Compound; Space group; Method; Result
RuHf2Si2; #12; r2SCAN; "n(Hf 5d) per atom summed over filled states 3.1; centroid of the occupied Hf 5d PDOS (EF = 0) -2.56 eV; n(Ru 4d) per atom summed over filled states 7.5; centroid of the occupied Ru 4d PDOS (EF = 0) -3.06 eV; n(Si 3p) per atom summed over filled states 2.9; centroid of the occupied Si 3p PDOS (EF = 0) -3.88 eV"
Pt4ZrMg3; #51; r2SCAN; "NN Mg–Pt separation 2.73 angstrom; NN Zr–Pt separation 2.81 angstrom"
Ca2PtZn; P21/m; r2SCAN; worst-axis resistivity scaling figure of merit ρ0 × λ 25.3 ×10⁻¹⁶ Ω m²
Au2ZnAl6; Immm; r2SCAN; "ε2^inter(3 eV) 32; ε2^inter(5 eV) 5.5"
InZn2Pd4Zr; #123; r2SCAN; "dip position in the reflection spectrum 600 nm; dip reflectance 39 %"
InMg2N; #63; r2SCAN; "partial DOS of In 5s states at EF per eV and In atom 0.058; partial DOS of In 5p states at EF per eV and In atom 0.29; partial DOS of N 2p states at EF per eV and N atom 0.037"
EuYbSn; P63/mmc; r2SCAN; D(EF) 0.98 per eV per atom
PuGaPbO5; #15; r2SCAN; "ΔE_hull 82 meV per atom; cohesion energy 5.15 eV atom⁻¹; mass per unit volume 8.16 g cm⁻³; formation enthalpy with spin-orbit coupling -2.260 eV atom⁻¹"
CuPd14Si; #38; r2SCAN; E_f -0.12 eV atom⁻¹
Ti3MgLa2Ca2O12; #1; r2SCAN; bulk modulus B0 159 GPa
Zn2Zr3Y2; #160; r2SCAN; average interband ε₂ between 800 and 2500 nm 45
Ga4RhNiY2; #38; r2SCAN; "n(Y 4d) per atom summed over filled states 2.1; centroid of the occupied Y 4d PDOS (EF = 0) -2.49 eV; n(Ni 3d) per atom summed over filled states 8.8; centroid of the occupied Ni 3d PDOS (EF = 0) -1.85 eV; n(Rh 4d) per atom summed over filled states 8.4; centroid of the occupied Rh 4d PDOS (EF = 0) -2.62 eV"